Computed values

MgRh2Zn8 [C2/m] was studied in r²SCAN, where its nearest neighbours (Zn–Zn) equals 2.48 Å, its nearest neighbours (Rh–Zn) equals 2.52 Å and its nearest neighbours (Mg–Zn) equals 2.76 Å.

YMo2SbO9 [C2/c, #15] was studied in r²SCAN, where its r2SCAN gap without the coupling equals 3.45 eV.